First-principles data

Crystal	Space group	Case	Functional	Result
MgZnSeS	Cc, #9	-	PET-OMat-S (machine-learned potential)	atomic volume 23.4 A^3/atom
YPtGe	P6_3mc, #186	-	BEEF-vdW	atomic volume 20.2 A^3/atom
Sc2B	R-3m, #166	constrained to the Y2B lattice	PBEsol+U	average DOS within approximately ±0.2 eV of the Fermi level 1.028 states/eV per atom; mean Fermi speed 1.969 10⁵ m/s
Cu2SbAsS8	C2, #5	-	r2SCAN+D3(BJ)-ATM+SOC	atomic volume 25.1 A^3/atom